Calculated properties

α-cristobalite SiO₂(101) surface with 4.9 single silanol groups per nm², band of the O-H stretch of hydrogen-bonded OH bonded to Si (one mode per cell) at the reacting site after the step O-H* + Hf(MeCp)2Me(OMe) → O-Hf(MeCp)Me(OMe)* + MeCpH, in-plane cell area of 1.6 nm² / r2SCAN+rVV10 (remark: such values missed their lab check in r2SCAN+rVV10; the product may have lower forms) / harmonic frequency ω: 3255 cm^-1 / harmonic vibrational frequency upon H-to-D isotopic substitution: 2378 cm^-1